Calculated properties

formula & space group & case & theory & calculated band gap Eg [eV] \\
\hline
monoclinic Ir5RhCo8 & C2 & - & HSE & 0.00 \\
monoclinic Sc4Ni2GaGe4(110) surface & C2/m & 3.8 Å film & HSE & 0.00 \\